(100)-oriented NiAl surface (Pm-3m), 17.2 Å slab cleaved between layers 1.43 Å apart to expose Ni and Al on opposite faces, positions optimized in the 1×1 cell, aluminum lying 1.28 Å below the highest atom of the nickel face by r²SCAN (remark: r2SCAN probably overstates the clean faces' magnetism) → atomic displacement along the outward surface normal from the bulk-truncated position 0.05 Å, in-plane displacement from the bulk position 0.00 Å, Bader charge 1.87 e, closest Al-Ni contact 2.395 Å
RuAl (Pm-3m), surface step running in the [011] direction on the (100) facet with aluminum termination, unreconstructed, one layer high, from the vicinal (2 -1 1) surface with terraces 4.2 Å wide, third lowest-energy edge termination in PBEsol at midway chemical potentials, whose least coordinated atom is Ru with 8 neighbours, with 1 fewer Al atom per period than the crystal and its terraces would have, for the Al atom with 12 neighbours within 3.09 Å by PBEsol → outward relaxation perpendicular to the vicinal surface relative to the bulk-terminated position 0.01 Å, average relative bond-length change Δd/d_bulk -0.5 %